Simulation summary

| Formula | Space group | Case | Method | Remark | Result |
|---|---|---|---|---|---|
| Cu2GeTeS2 | Cc | (100) surface | r2SCAN | - | surface energy 0.36 J/m2 |
| alpha-B₂CuO₆Sr₂ | - | - | r2SCAN+U | the magnetic order is undecided | largest atomic moment 0.68 μB; magnetisation 0.09 T; lead of parallel spins over the best other order 0.0 meV per magnetic atom |
| 1T-hafnium(IV) selenide | - | - | G0W0 from r2SCAN (with r2SCAN's spin-orbit coupling added) | - | calculated least direct gap by G0W0 with spin-orbit coupling 2.35 eV; calculated excess of the least direct gap over the band gap by G0W0 with spin-orbit coupling 0.96 eV |
| InRbSb | C2/m | - | r2SCAN+rVV10 | - | elongation of the equilibrium shape 1.1; flatness of the equilibrium shape 1.64; share of the equilibrium shape on its main form of face 36 %; mean surface energy of the equilibrium shape 0.37 J/m²; formation energy of a 5 nm particle -0.398 eV per atom; sphericity of the equilibrium shape 0.88 |
| potassium tetraperoxotantalate(V) | I-42m | - | r2SCAN | - | elongation of the equilibrium shape 1; flatness of the equilibrium shape 1.17; share of the equilibrium shape on its main form of face 68 %; mean surface energy of the equilibrium shape 0.37 J/m²; formation energy of a 5 nm particle -1.528 eV per atom; sphericity of the equilibrium shape 0.92 |
| BaCdO₂(011) surface | Pnma | - | the study of adsorption in HSE06+D4 (starting from r2SCAN's structures) | - | adsorption energy of F by HSE06+D4 0.449 eV |
| HP3-silicon(IV) sulfide | - | - | evGW0 from r2SCAN | - | least direct gap by evGW0 4.96 eV |
| CGa₃N₃Si | Pmn2₁ | - | r2SCAN | - | formation energy -0.58 eV/atom |
| IrMg₂Sn | F-43m | - | r2SCAN | - | formation energy -0.26 eV/atom |
| Bi₂CaO₄ | C2/m | - | HSE06 | - | calculated least direct gap 3.18 eV; calculated band gap with spin-orbit coupling 2.81 eV |
| Ag3Cd | P4/mmm | - | r2SCAN | - | net magnetic moment 0.00 μB/atom |
| CdAl4Sb4S | R3m | - | HSE06 | - | volume 28.6 Å³/atom |